Sc7Ni2Te2 in Imm2 by OFR2 => density of states within about 0.4 eV of the Fermi energy 0.883 states/eV per atom
B2 cadmium telluride by r2SCAN => density of states within about 0.2 eV of the Fermi energy 0.773 states/eV per atom, average Fermi velocity 7.104 10⁵ m/s
ordered Sn₀.₅Ge₀.₅Se₀.₂₅Te₀.₇₅ in Pm, -1.6% axial strain in the [010] direction by rev-vdW-DF2 => energy relative to the unstrained structure 0.969 meV atom⁻¹, uniaxial tensile stress (negative in compression) -0.666 GPa
Br2 Fe1 I2 Li1 in C2 by PBEsol => ΔE_f -0.80 eV atom⁻¹
ReFeGe in P63/mmc by MACE-MPA-0 (machine-learned potential) => frequency of the lowest Γ-point optical mode (negative values denote imaginary frequencies) -71.09 cm⁻¹
Ag1 Hg1 La4 Ni8 Sb6 in I4̄2m by r2SCAN => density of states within about 0.4 eV of the Fermi energy 0.540 states/eV per atom
Sc3Te2S2 in C2/m by LDA => density of states within about 0.2 eV of the Fermi energy 0.474 states/eV per atom
PdNi3 in I4/mmm by r2SCAN+rVV10 => atomic volume 11.6 Å^3/atom
Br6 Pd1 Sr1 in R3̄m by GLLB-SC (remark: doubtful) => electron band mass 0.21 m_e
Ge1 S4 Tl2 in C2/m by r2SCAN => atomic volume 23.5 Å^3/atom
CoRhAu in P4/nmm by MACE-MPA-0 (machine-learned potential) => bulk modulus B 168 GPa
Bi1 Cl6 Cs1 Mn1 in P312 by LDA => theoretical band gap 1.88 eV
C₁₂H₁₀CuN₁₂ in P1̄, ε_biax = -0.75% in the (001) plane by r2SCAN+D3(BJ) (remark: doubtful) => hole conductivity effective mass (directional harmonic mean) 3.667 m_e
Ge2 Ru1 Ti2 in P4/mbm by PET-OMat-S (machine-learned potential) => bulk modulus B 148 GPa
PtC2O4 in P21/c by HSE06 => theoretical E_g^dir 2.700 eV, median energy of optical excitations 8.958 eV
pyrite-type GeN2 in Pa-3, -3% uniaxial strain along [111], other dimensions held by PET-MAD-S 1.6 (machine-learned potential) => energy relative to the unstrained structure 13.75 meV atom⁻¹, uniaxial tensile stress (negative in compression) -17.47 GPa
C4 Cr1 Ti1 V2 in R3m, ε_biax = +0.75% in the (0001) plane by PET-OMat-S (machine-learned potential) => atomic volume 9.2 Å^3/atom
CsRbMgFeH6 in P3m1 by HSE06 => elastic tensor component C33 113.0 GPa, elastic tensor component C44 7.38 GPa, ν_H 0.248, polycrystalline longitudinal sound velocity 3.568 km/s, speed of sound (shear waves, polycrystal) 2.066 km/s, Debye temperature from elastic wave velocities 272.0 K
In3 O6 Sb1 in P2₁/m by r2SCAN => electron band mass 0.46 m_e
La4 P1 Se3 in I4/mmm by PBEsol => frequency of the lowest Γ-point optical mode (negative values denote imaginary frequencies) 73.00 cm⁻¹
V10MnCuSi4 in I-42m by r2SCAN => lattice parameter along the a axis 6.554 Å, lattice parameter c 9.323 Å, calculated density 6.138 g/cm^3, mean nearest-neighbour (NN) spacing 2.363 Å, shortest bond length from V to its first coordination sphere 2.215 Å, largest V–ligand distance in the first coordination shell 2.898 Å
Mg5BeNiS8 in Immm by PBEsol => bulk modulus B 70 GPa
ordered ZnS₀.₆Se₀.₄ in R3m by vdW-DF2 => hole conductivity effective mass (directional harmonic mean) 0.338 m_e
Au2 Ge1 O4 Sr1 in I222, -3% axial strain in the [010] direction by AM05 => theoretical E_g^dir 1.050 eV
ordered Cd₀.₄Zn₀.₆S₀.₂Te₀.₈ in R3m, +4.5% shear, axes [11̄00] and [112̄0] by HSE06 => mean nearest-neighbour (NN) spacing 2.592 Å, shortest bond length from Te to its first coordination sphere 2.634 Å, largest Te–ligand distance in the first coordination shell 2.810 Å
Cd2Hg3S3Se2 in Imm2 by HSE06 => theoretical E_g^dir 0.742 eV
Ag1 Ca2 Li1 P2 in P6̄m2 by r2SCAN => hole conductivity effective mass (directional harmonic mean) 0.165 m_e, Voigt–Reuss–Hill shear modulus 40.34 GPa, aggregate Young's modulus Y (VRH) 99.20 GPa, elastic tensor component C11 140.3 GPa, elastic tensor component C12 51.27 GPa
As4 Be1 Mg1 Si2 in I4̄, ε_biax = -1% in the (001) plane by r2SCAN => atomic volume 20.9 Å^3/atom
C₁₆H₄F₆N₂S₂ in P1̄ by HSE06+D3 (remark: doubtful) => hole conductivity effective mass (directional harmonic mean) 6.646 m_e
Ca1 I3 In1 in Cmcm by vdW-DF3-opt1 => ΔE_f -1.50 eV atom⁻¹
cadmium cyanamide in P6₃/mmc by PBEsol (remark: doubtful) => hole conductivity effective mass (directional harmonic mean) 1.162 m_e
ordered Ba₂.₅Sr₁.₅CaZn in Imm2 by PBEsol => density of states within about 0.4 eV of the Fermi energy 1.292 states/eV per atom